Computed values

We ran LDA on orthorhombic SnHgSe [Cmme] (under biaxial strain of +2% in the (001) plane) (remark: doubtful) and found that its strain energy is 8.105 meV/atom. When trigonal HfBaP2O8 [P-3m1] is calculated with GGA-PBEsol, the frequency of the lowest Γ-point optical mode (negative values denote imaginary frequencies) is -49.57 cm^-1, the average high-frequency dielectric constant is 3.063, the n∞ (orientational average) is 1.750 and the birefringence n∥ − n⊥ relative to the optic axis is -0.002. We ran rSCAN on Pd2Au7 [P-31m] and found that its DOS near EF (about ±0.4 eV) is 0.353 states/eV per atom. When Ta2Ga [I4/mmm] is calculated with r²SCAN, the D_calc is 14.07 g/cm³, the mean NN distance is 2.813 Å, the lattice parameter a is 3.412 Å, the c-axis length is 8.751 Å and the average Ta-site bond length (14 nearest neighbors) is 3.004 Å. When tetragonal Pt2PdFe [P4/mmm] (-1.5% strain applied along the [110] axis) is calculated with LAK, the DOS near EF (about ±0.2 eV) is 0.564 states/eV per atom and the maximum spin magnetic moment on a single atom is 3.567 Bohr magnetons. When GeP [R3m] is calculated with rev-vdW-DF2, the formation energy from the elements is 0.01 eV atom⁻¹. In experiments on GeP (C2/m), the formation enthalpy is -21 kJ/mol (298.15 K). When rhombohedral Au3Ba [R-3m] is calculated with GGA-PBEsol, the single-crystal elastic constant C33 is 79.39 GPa, the single-crystal elastic constant C44 is 16.49 GPa, the direction-averaged Drude plasma frequency is 4.479 eV, the intraband plasma energy for polarisation parallel to the basal plane is 5.325 eV, the Drude ħω_p (c-axis component) is 1.864 eV and the (ρλ)_avg over directions is 20.85 10⁻¹⁶ Ω m². We ran HISS on orthorhombic TaHfN [Cmmm] and found that its DOS near EF (about ±0.2 eV) is 0.353 states/eV per atom. We ran HSE06 on Ta5Ru [Cmmm] (remark: without LO-TO splitting) and found that its highest phonon wavenumber at q = 0 (without LO–TO splitting) is 204 cm^-1. We ran HSE06 on cubic Cd5Mg3C4 [P-43m] and found that its theoretical band-gap energy is 0.00 eV. We ran GGA-PBEsol on Cs3O4F [I4/mmm] and found that its compression modulus is 21 GPa. When tetragonal FeTi4 [I4/m] is calculated with SOGGA, the formation energy from the elements is -0.17 eV atom⁻¹.